Li2CaTiO4 (I-42m, no. 121), wavelength: 1064 | at 1064 nm, r²SCAN carried to HSE06's gap by Miller's rule | largest phase-matched effective d at 1064 nm: 0.00 pm/V | phase-matched d²/n³ at 1064 nm: 0.00 pm²/V² | powder's d at 1064 nm: 2.98 pm/V | largest d for like polarisations at 1064 nm: 4.07 pm/V
Sr2(BH4)I3 (P3m1), wavelength: 1064 | at 1064 nm, LDA carried to HSE06's gap by Miller's rule | largest phase-matched effective d at 1064 nm: 0.00 pm/V | phase-matched d²/n³ at 1064 nm: 0.00 pm²/V² | powder's d at 1064 nm: 3.28 pm/V | largest d for like polarisations at 1064 nm: 6.23 pm/V
KLiSeO3 (Cc, no. 9), wavelength: 1064 | at 1064 nm, r²SCAN carried to HSE06's gap by Miller's rule | largest phase-matched effective d at 1064 nm: 0.67 pm/V | phase-matched d²/n³ at 1064 nm: 0.12 pm²/V² | powder's d at 1064 nm: 0.52 pm/V | largest d for like polarisations at 1064 nm: 0.94 pm/V
CaZn(SCN)4 (I-4, no. 82), wavelength: 1064 | at 1064 nm, r²SCAN carried to HSE06's gap by Miller's rule | largest phase-matched effective d at 1064 nm: 0.58 pm/V | phase-matched d²/n³ at 1064 nm: 0.08 pm²/V² | powder's d at 1064 nm: 1.28 pm/V | largest d for like polarisations at 1064 nm: 1.75 pm/V
RbMoO3F (Cm, no. 8), wavelength: 1064 | at 1064 nm, r²SCAN carried to HSE06's gap by Miller's rule | largest phase-matched effective d at 1064 nm: 9.36 pm/V | phase-matched d²/n³ at 1064 nm: 12.806 pm²/V² | powder's d at 1064 nm: 10.16 pm/V | largest d for like polarisations at 1064 nm: 16.47 pm/V